## InGaZnO<sub>4</sub> in the amorphous phase, O atom (bonded to 1 In and 2 Ga; 3.44 Å from the defect) at an O vacancy holding one H (charge +1; as H on metal; the missing O was bonded to 2 In and 1 Ga; nearest metals Ga at 1.9 Å, In at 2.1 Å, In at 2.7 Å, In at 3.5 Å and In at 3.6 Å)
LAK on r²SCAN geometries results
remark: such values missed their lab check; a learned potential made the glass
quadrupole coupling C_Q of ¹⁷O: 4.90 MHz